First-principles data

formula	space group	system	functional	remark	result
C1b MnNiSb	-	(100) face, top layer a half-occupied layer of Ni, then MnSb	r²SCAN	-	workfunction 4.08 eV
orthorhombic Mg2 N3 V1	Cmc2₁	Al replacing Mg	r²SCAN with HSE06 band edges	further charges may be stable	spectral width of the emission at T = 300 K (h⁺ capture, initial q = 0) 0.35 eV
orthorhombic N8 Si6 Sr1	Imm2	C replacing N, site 4d at 0 0.32 0.14	r²SCAN with HSE06 band edges	-	luminescence band width at 300 K for capture of an electron by the defect with charge 0 0.62 eV
monoclinic hafnium zirconate	Pc	Al replacing Zr paired with Al replacing Zr, an ordered alloy	HSE	shallow levels aren't counted	lowest stable charge state q_min -2 e
cotunnite (lead dichloride)	Pnma	(100) face, top layer Cl, then Pb and Cl, from the bulk band edges	HSE	-	ionization energy 7.97 eV
V₀.₅Nb₀.₅Pt₂	Immm	disordered solid solution	r²SCAN	-	mixing energy per atom (ΔE_mix) 8.1 meV per atom; Ω (regular solution model) 0.097 eV per shared site; spin magnetisation per atom 0.00 Bohr magnetons per atom; crystallographic density D_x 16.83 g/cm3; volume expansion relative to Vegard's rule 0.1 %
monoclinic Ca1 H2 Mn2 Na1 O12 P3	C2/c	(010) face, top layer Na, then a half-occupied layer of H₄O₄ and 2 O	r²SCAN+U	-	unoccupied surface-state position below the conduction band edge 0.36 eV; directionally averaged tensile surface stress 1.3 N/m
RbCu2VS4	Ama2	Rb on Cu's site, site 4a at 0 0 0.26, in the growth that favours it most	r²SCAN with HSE06 band edges	-	formation energy with the Fermi level at midgap 1.43 eV
monoclinic Ag2 Cd1 Se3 Si1 Te1	Cm	F replacing Se, site 2a at 0.85 0 0.7	r²SCAN+rVV10 with HSE06 band edges	-	transition level ε(0/1+) measured from the VBM 1.19 eV; transition level ε(0/1+) measured down from the CBM 0.02 eV
tetragonal ditin(II) oxide sulfate	P-42₁c	La replacing Sn, site 8e at 0.01 0.16 0.13	r²SCAN with HSE06 band edges	further charges may be stable	number of unpaired electrons per defect of charge +1 0.00; number of unpaired electrons per defect of charge 0 1
tetragonal Ba1 Mn4 O8	I4/m	(121) face, top layer 3 O, then Mn	r²SCAN	-	workfunction 4.24 eV
rhombohedral Li1 Se2 Tb1	R-3m	(10-17) face, top layer a half-occupied layer of Li, then Se, from the bulk band edges	r²SCAN	4f levels left out	E_vac − E_CBM 3.31 eV
triclinic Li₃VO₄·8H₂O	P1	-	r²SCAN+rVV10	-	shortest O–H bond length 0.99 Å; shortest V–O bond length 1.71 Å; shortest Li–O bond length 1.92 Å
hexagonal Fe1 Nb4 S8	P6₃/mmc	(0001) face, top layer Fe, then 4 S	r²SCAN	-	workfunction 3.64 eV
orthorhombic Cl1 Ga1 Te1	Pnnm	N replacing Te, in the growth that favours it most	r²SCAN+rVV10 with HSE06 band edges	further charges may be stable	E_form at the VBM (q = 0) 2.48 eV; E_form at the VBM (q = -1) 3.31 eV
monoclinic Y₄Al₂O₉	P2₁/c	N replacing O, site 4e at 0.43 0.24 0.62	r²SCAN with HSE06 band edges	-	number of unpaired electrons per defect of charge +3 0.00; number of unpaired electrons per defect of charge +2 1; number of unpaired electrons per defect of charge +1 0.00; number of unpaired electrons per defect of charge 0 1; number of unpaired electrons per defect of charge -1 0.00
VAlO₃	C2/c	disordered solid solution	r²SCAN+U	-	average sphere-integrated spin moment magnitude per V atom 1.47 Bohr magnetons
cubic lead difluoride	-	(111) face, top layer F, then Pb	r²SCAN	-	energy of filled surface states above the top of the valence band 0.32 eV; directionally averaged tensile surface stress 0.3 N/m
B3 magnesium monosulfide	-	(110) face, top layer MgS, then MgS, from the bulk band edges	r²SCAN	-	ionization energy 6.81 eV
tetragonal lanthanum copper oxyselenide	P4/nmm	Se vacancy defect	r²SCAN with HSE06 band edges	further charges may be stable	transition level ε(0/2+) measured from the VBM 0.45 eV; transition level ε(0/2+) measured down from the CBM 2.26 eV; transition level ε(2-/0) measured from the VBM 2.18 eV; transition level ε(2-/0) measured down from the CBM 0.53 eV
orthorhombic magnesium diselenite	Pbcn	Cu replacing Mg	r²SCAN with HSE06 band edges	further charges may be stable	zero-phonon line energy E_ZPL for capture of a hole by the defect with charge -1 2.71 eV; d_FC (hole capture, initial charge state -1) 0.72 eV; mean energy of the phonons coupled to hole capture by a centre of charge -1 61 meV; lower bound on the HR factor for hole capture at charge -1 11.8; classical hole capture barrier (q = -1) 1.39 eV; vertical emission energy for radiative hole capture by the -1 state 2.00 eV
zinc-blende cadmium(II) telluride	-	As replacing Te paired with P replacing Te	HSE	shallow levels aren't counted	highest stable charge state 2 e; lowest stable charge state q_min -2 e
tetragonal Al2 Ba1 Te4	P4/nbm	Te-on-Al antisite, site 2d at 0.75 0.25 0.5	r²SCAN+rVV10 with HSE06 band edges	-	zero-phonon line energy E_ZPL for capture of a hole by the defect with charge 0 1.13 eV; d_FC (hole capture, initial charge state 0) 0.49 eV; mean energy of the phonons coupled to hole capture by a centre of charge 0 14 meV; lower bound on the HR factor for hole capture at charge 0 35.5; classical hole capture barrier (q = 0) 0.21 eV; vertical emission energy for radiative hole capture by the 0 state 0.64 eV
NbOCl2	C2	-	r²SCAN+rVV10	-	exfoliation energy per unit area 14.1 meV Å⁻²; energy of exfoliation 46 meV per atom; monolayer ionization energy 6.30 eV; monolayer electron affinity 5.16 eV